Within DFT-PBE, CoIn3 (space group P42/mnm) is found to have a formation energy of 0.0 eV/atom. Within DFT-r2SCAN, LiTiSbO5 (space group P-1) is found to have a formation energy of -2.3 eV/atom. Within DFT-r2SCAN, GeSi2O6 (space group C2) is found to have a formation energy of -2.6 eV/atom. Mn2P (space group P4/nmm) was studied in DFT-r2SCAN, where its formation energy equals -0.6 eV/atom. Sc3Mn2Si3 (space group Cmcm) was studied in DFT-r2SCAN, where its formation energy equals -0.7 eV/atom. MgIrGa (space group Pnma) was studied in DFT-r2SCAN, where its formation energy equals -0.4 eV/atom. Within r2SCAN+U, Sr5Cr5O14 (space group R-3m) is found to have a formation energy of -2.7 eV/atom. Within r2SCAN+rVV10, NaLiFe2Se4 (space group I-4) is found to have a formation energy of -0.7 eV/atom. LiCd2InSe4 (space group Pc) was studied in r2SCAN+rVV10, where its formation energy equals -0.9 eV/atom. Pb2Bi2Se5 (space group P-3m1) was studied in r2SCAN+rVV10, where its formation energy equals -0.5 eV/atom. Within DFT-r2SCAN, LiMoF4 (space group I41md) is found to have a formation energy of -2.8 eV/atom. Within r2SCAN+rVV10, CsCoFeTe3 (space group Ama2) is found to have a formation energy of -0.4 eV/atom. Li3HS (space group Pm-3m) was studied in DFT-PBE, where its formation energy equals -0.9 eV/atom. KN3 (space group P4/mmm) was studied in DFT-r2SCAN, where its formation energy equals -0.2 eV/atom. Experiment gives KN3 (I4/mcm) a formation enthalpy of -1.4 kJ/mol (298 K). Within DFT-r2SCAN, LaGaO3 (space group I4/mcm) is found to have a formation energy of -3.0 eV/atom. K2CrO3 (space group Cmc21) was studied in r2SCAN+U, where its formation energy equals -2.0 eV/atom. Li2BeF4 (space group Pmn21) was studied in DFT-r2SCAN, where its formation energy equals -3.3 eV/atom. Experimentally, Li2BeF4 (R-3) has a formation enthalpy of -544.18 kcal/mol (298 K). LiCo2AsP (space group P4/mmm) was studied in DFT-r2SCAN, where its formation energy equals -0.5 eV/atom. Within DFT-PBE, YAuZn (space group P63/mmc) is found to have a formation energy of -0.7 eV/atom. UOS (space group P4/nmm) was studied in DFT-r2SCAN, where its formation energy equals -2.8 eV/atom. Cs4Cr3Br2Cl10 (space group Cm) was studied in r2SCAN+U, where its formation energy equals -1.8 eV/atom. Mn2PtTe3I2 (space group P63/mmc) was studied in r2SCAN+rVV10, where its formation energy equals -0.6 eV/atom. Within r2SCAN+U, Li2NiAlO4 (space group P2/m) is found to have a formation energy of -2.3 eV/atom. Within r2SCAN+D4, LuOBr (space group R-3m) is found to have a formation energy of -3.2 eV/atom. Within DFT-r2SCAN, BaZr2O5 (space group C2/m) is found to have a formation energy of -3.6 eV/atom. ScNi5 (space group P6/mmm) was studied in DFT-r2SCAN, where its formation energy equals -0.3 eV/atom. Within r2SCAN+rVV10, RbMo2Br7 (space group C2) is found to have a formation energy of -1.0 eV/atom. Within r2SCAN+rVV10, RuReCl6 (space group R3) is found to have a formation energy of -0.8 eV/atom. Within DFT-PBE, pyrargyrite (Ag3SbS3) (space group R3c) is found to have a formation energy of -0.1 eV/atom. Experiment gives it a formation enthalpy of -141 kJ/mol (298 K, EMF). Within DFT-HSE06, KZn2(BO3)Cl2 (space group R32) is found to have a formation energy of -2.0 eV/atom. Within r2SCAN+D4, AgCuCl4 (space group P2/c) is found to have a formation energy of -0.6 eV/atom. Within DFT-r2SCAN, PdPO4 (space group C2/c) is found to have a formation energy of -1.5 eV/atom.